crystal & system & theory & remark & result \\
\hline
Si (Fd-3m) doped with 1.56 at.% substitutional Te (7.7×10²⁰ cm⁻³) & periodic neutral impurities, r2SCAN lattice of the undoped host, spin-orbit coupling neglected & LAK on r²SCAN geometries & not checked against measurements & Fermi level position above the conduction band edge of the undoped host in the rigid-band approximation (RBA) at the same electron count 0.341 eV; DOS at the Fermi level in the rigid-band approximation (undoped host, same electron density) 8.1e+21 per eV per cm³ \\
F-43m SiGe host with phosphorus incorporated at 3.7% of the silicon lattice positions (8.7×10²⁰ cm⁻³) & atomically ordered alloy, neutral dopants on a regular lattice, r2SCAN cell of the dopant-free crystal, SOC off & r2SCAN & not checked against measurements & Fermi level position above the conduction band edge of the undoped host in the rigid-band approximation (RBA) at the same electron count 0.260 eV; DOS at the Fermi level in the rigid-band approximation (undoped host, same electron density) 5.3e+21 per eV per cm³ \\
In2O3 (Ia-3) with Ta on 3.12% of the In sites (9.5×10²⁰ cm⁻³) & periodic array of neutral dopants, site beside 6 O, at the undoped r2SCAN lattice, site symmetry 2, no spin-orbit coupling & HSE06 on r²SCAN geometries & not checked against measurements; another form is close in energy, and other methods may prefer it & Fermi level position above the CBM 1.693 eV \\
germanium (space group Fd-3m) with a substitutional tellurium concentration of 1.4×10²¹ atoms/cm³ (3.12 at.%) & periodically repeated neutral dopants, lattice constants fixed at the undoped r2SCAN values, no SOC, L-point conduction band edge & HSE06 on r²SCAN geometries & not checked against measurements; the sampled k-points may miss some valleys & Fermi level position above the CBM 0.558 eV \\
tetragonal SnO$_{2}$ (P42/mnm) with 6.25% of the Sn atoms replaced by As (1.7×10²¹ cm⁻³) & periodic neutral impurities, r2SCAN lattice of the undoped host, spin-orbit coupling neglected & TASK on r²SCAN geometries & not checked against measurements & Fermi energy measured from the bottom of the conduction band in the dopant-free host with as many added electrons and a uniform neutralizing background 1.505 eV \\
F-43m SiGe host with phosphorus incorporated at 3.12% of the germanium lattice positions (7.3×10²⁰ cm⁻³) & atomically ordered alloy, neutral dopants on a regular lattice, r2SCAN cell of the dopant-free crystal, SOC off & LAK on r²SCAN geometries & not checked against measurements & Fermi energy measured from the bottom of the conduction band in the dopant-free host with as many added electrons and a uniform neutralizing background 0.226 eV \\
Zn-site-doped InGaZnO$_{4}$ (R3m, Al/(Al + Zn) = 4 at.%, N_Al = 4.9×10²⁰ cm⁻³) & Ga and Zn ordered into separate layers, periodic impurities in the neutral charge state, lattice vectors from r2SCAN before doping, SOC off & TASK on r²SCAN geometries & not checked against measurements & Fermi level position above the conduction band edge of the undoped host in the rigid-band approximation (RBA) at the same electron count 0.714 eV; DOS at the Fermi level in the rigid-band approximation (undoped host, same electron density) 1.2e+21 per eV per cm³ \\
β-Ga2O3 (C2/m) with F on 1.67% of the O sites (9.5×10²⁰ cm⁻³) & periodic array of neutral dopants, site beside 3 Ga (1 of them tetrahedral), at the undoped r2SCAN lattice, site symmetry m, no spin-orbit coupling & r2SCAN & not checked against measurements; another form is close in energy, and other methods may prefer it & Fermi level position above the conduction band edge of the undoped host in the rigid-band approximation (RBA) at the same electron count 1.043 eV; DOS at the Fermi level in the rigid-band approximation (undoped host, same electron density) 1.7e+21 per eV per cm³ \\